Formula & Space group & System & Functional & Result \\
\hline
Ga5AlSb6 & P3m1 & - & r2SCAN & m_h* (harmonic average over directions) 0.074 mₑ \\
Tl2ZnTiS4 & C2/m & +3% shear strain between [100] and [010] & PBE & m_h* (harmonic average over directions) 0.552 mₑ; elastic strain energy 1.364 meV atom⁻¹; σ_shear 0.654 GPa \\